HSE run on AlN (aluminium nitride), C-Ti pair (C_N–Ti_Al), lowest-energy configuration for each charge state (remark: not checked against measurements) finished: lowest principal value of the force dipole tensor at defect charge q = +1, Fermi level at the top of the valence band (positive when it dilates the crystal) = 7.4 eV, intermediate principal value of the elastic dipole tensor (positive = expansive) for charge state +1, Fermi level at the VBM = 7.7 eV, P1 in the +1 charge state for EF = Ev (elastic dipole principal values ordered P1 ≥ P2 ≥ P3, positive for dilatation of the crystal) = 7.7 eV
HSE run on bixbyite diindium trioxide, Ir replacing In, lowest-energy configuration for each charge state (remark: the supercell may bias an open shell's anisotropy; not checked against measurements) finished: lowest principal value of the force dipole tensor at defect charge q = +1, Fermi level at the top of the valence band (positive when it dilates the crystal) = -6.9 eV, intermediate principal value of the elastic dipole tensor (positive = expansive) for charge state +1, Fermi level at the VBM = -6.0 eV, P1 in the +1 charge state for EF = Ev (elastic dipole principal values ordered P1 ≥ P2 ≥ P3, positive for dilatation of the crystal) = -5.1 eV